| Crystal | Space group | Functional | Wire-grid extinction ratio (ER) at λ = 248 nm [dB] | Wire-grid polarizer transmittance at 248 nm [%] |
|---|---|---|---|---|
| In6ReO12 | R-3 | Meep, on r2SCAN with the gap of HSE06 | 20.4 | 48 |